Calculated properties

We ran rev-vdW-DF2//r2SCAN+rVV10 on the reaction O-[C3H9Si]* + Ni(dmap)2 → O-Ni(dmap)* + [C3H9Si]dmap (Ni(dmap)2 = bis(1-dimethylamino-2-propoxo)nickel) at a full inhibitor layer of (dimethylamino)trimethylsilane (bound by SiMe3(NMe2) + H* → SiC3H9* + C2H7N; 2.8 per nm²) on non-crystalline SiO2 with 4.1 surface OH groups per square nanometer (1.45 nm² surface unit cell) (remark: not checked against measurements; a higher saddle may lie on the way; crowded by its periodic images; one patch of a glass that a learned potential made; the slab has a lower form) and found that its activation energy from the adsorbed state is 2.94 eV.

When the reaction [C6H5N]H* + ZnEt2 → [C6H5N]ZnEt* + C2H6 (ZnEt2 = diethylzinc) at a full inhibitor layer of aniline (bound by aniline → C6H6N* + ½ H2; 4.5 per nm²), less one molecule per cell, on clean TiN(100) (1.78 nm² surface unit cell) is calculated with r2SCAN+rVV10 (remark: not checked against measurements; its electronic state is in doubt), the activation energy from the adsorbed state is 1.70 eV and the reaction energy with the products still adsorbed, referenced to the separated reactants is -1.70 eV.